Calculated properties

AlAs3GaIn4N3 [#8], P = 5 GPa
functional: rMS-RPBEl
DOS within ~0.4 eV of EF: 0.151 states/eV per atom

Al3Ge3Ir2Rh4 [#47]
functional: PBEsol
DOS within ~0.4 eV of EF: 0.357 states/eV per atom
Hill-averaged shear modulus GH: 73.14 GPa
E_VRH: 197.2 GPa
Poisson's ratio (Hill): 0.348
isotropic aggregate VP: 5.330 km/s
shear sound speed (polycrystalline): 2.571 km/s

HfO8Ta2V [#21], P = 9 GPa
functional: PBEsol
DOS within ~0.4 eV of EF: 0.295 states/eV per atom
degree of spin polarisation around EF: 73.23 %
maximum local spin moment: 2.046 μB

Mn2NbZr [#141], NSP calculation
functional: BEEF-vdW
DOS within ~0.4 eV of EF: 0.886 states/eV per atom

IrC4N2H4Br2 [#65]
functional: rVV10
remark: doubtful: a missing or small moment may come from starting with too little spin, or none
DOS within ~0.4 eV of EF: 0.248 states/eV per atom

Co3Pd2 [#166], antiferromagnetic order between adjacent (11-20) planes
functional: r2SCAN
DOS within ~0.4 eV of EF: 0.940 states/eV per atom
maximum local spin moment: 2.102 μB
ΔE vs. the FM-initialized calculation: 251.6 meV per Co atom

In7PBi4Sb2 [R3m]
functional: HSE06
DOS within ~0.4 eV of EF: 0.061 states/eV per atom

Ga2Ru [#123]
functional: r²SCAN-L
DOS within ~0.4 eV of EF: 0.390 states/eV per atom

MgSnS2 [P4/mmm]
functional: rSCAN
DOS within ~0.4 eV of EF: 0.049 states/eV per atom

Cu2S5Sc2 [#84]
functional: HSEsol
DOS within ~0.4 eV of EF: 0.225 states/eV per atom

Al2In4N3As3 [Amm2]
functional: BEEF-vdW
DOS within ~0.4 eV of EF: 0.203 states/eV per atom

CHf4N2 [#1], ordered, space group P1, 75% unlike pairs
functional: PBEsol
DOS within ~0.4 eV of EF: 0.284 states/eV per atom
relative energy vs. C2/m ordering: -19.43 meV/atom